DFT results

formula; space group; system; theory; remark; result
SiO₂ glass of ordinary density modelled by the bond-switching method; -; one Kr atom, guest in the most stable position of one cell, its centre 3.2 Å from the nearest atom of the empty glass, nearest guest–host pair Kr–O at 3.24 Å; PBE0-D3(BJ) on r2SCAN+rVV10 geometries; "not checked against measurements; the glass is a bond-switching model"; solution energy (relative to the free gas, negative if bound) -0.28 eV
amorphous InGaZnO₄; -; "O atom (bonded to 1 In, 1 Ga and 1 Zn; to 2 In, 1 Ga and 1 Zn without the defect; 2.59 Å from the defect) at interstitial H (charge -1; as a hydroxyl; nearest metals Zn at 2.4 Å, Ga at 2.4 Å, Zn at 2.5 Å, In at 2.7 Å and In at 2.8 Å)"; LAK on r2SCAN geometries; "such values missed their lab check; a learned potential made the glass; metals trap two of the electrons, and in HSE06 such forms are almost never as stable as charge +1"; electric quadrupole coupling constant C_Q of the O-17 nucleus 4.56 MHz
diamond cubic Si; Fd-3m; defect pair of a substitutional Te impurity and a F interstitial (Te_Si–Fᵢ), ground-state structure at each charge state q; r2SCAN meta-GGA; -; "lowest eigenvalue of the elastic dipole tensor in charge state +1, with the Fermi level at the VBM (positive for lattice expansion) 13.1 eV; intermediate principal value of the elastic dipole tensor (positive = expansive) for charge state +1, Fermi level at the VBM 13.1 eV; largest elastic dipole eigenvalue at charge +1, Fermi energy at the valence-band maximum (positive if the lattice expands) 14.0 eV"
hydroxylated monoclinic HfO₂ (-111) facet with 2.3 terminal OH and 2.3 μ-OH groups per nm²; -; "surface O atom (bonded to 3 Hf, and to O of the adsorbate; 1.3 Å below the adsorbate-free surface's top heavy atom) beside adsorbed atomic O, 0.76 nm⁻² coverage"; PBEsol ΔSCF on r2SCAN+rVV10 geometries; "its lab check passed, but had no case like this; less sure, as electrons probably drifted into a level that the hole pulls down"; "binding energy Eb of the oxygen 1s level with respect to the vacuum level of the surface without adsorbates (calibrated to one measured line) 537.71 eV; XPS chemical shift of O 1s from the substrate component 2.36 eV"